First-principles data

With ωB97M-V//ωB97X-D3(BJ), we obtain for gaseous SePh2 (name: diphenylselenium) (remark: not checked against measurements) a vertical ionization energy of 7.72 eV and an adiabatic ionization energy of 7.56 eV.
Calculations on the reaction Si-N + H2 → Si-H + H-N of one molecule with one Si-N bond in hydrogenated amorphous SiCN with 21 atomic percent hydrogen (simulated as Si46N32C26H28) (minimum encountered when sampling such bonds) with PBE0-D3(BJ) on r2SCAN+rVV10 geometries (remark: barely checked against measurements; the glass is a bond-switching model; this glass's gap and easiest reactions may be those of defects; probably about 0.2 eV too low, to judge by coupled cluster on molecules) yield a transition-state energy (relative to the free gas and the empty glass) of 0.99 eV.
With r²SCAN, we obtain for an In atom (bonded to 4 O and 1 H; to 4 O without the defect; 1.87 Å from the defect) at an O vacancy holding one H (charge -1; as H on metal; the missing O was bonded to 2 In and 1 Zn; nearest metals In at 1.7 Å, Zn at 1.8 Å, In at 2.6 Å, Zn at 2.8 Å and In at 3.0 Å) in amorphous indium zinc oxide with an atomic In:Zn ratio of 1:5 (remark: not checked against measurements; a learned potential made the glass; it may ionize in a larger cell; metals trap two of the electrons, and in HSE06 such forms are almost never as stable as charge +1; without the cell's charged background, about 0.2 eV higher per unit of positive charge; with the core hole its sign may differ) an initial-state In 1s binding-energy shift (relative to its element's mean in the defect-free film) of -0.13 eV and an initial-state In 1s binding-energy shift (relative to the same atom without the defect) of -0.46 eV.
With LAK on r2SCAN geometries, we obtain for an O atom (bonded to 1 Ga and 3 Zn; 3.08 Å from the defect) at interstitial H (charge +1; as a hydroxyl; nearest metals Zn at 2.4 Å, Zn at 2.4 Å, Zn at 2.4 Å, Zn at 2.7 Å and Ga at 2.7 Å) in amorphous gallium zinc oxide with an atomic Ga:Zn ratio of 1:1 (remark: such values missed their lab check; a learned potential made the glass; the sign means little, as η is near 1) a quadrupole coupling C_Q of ¹⁷O of -2.79 MHz.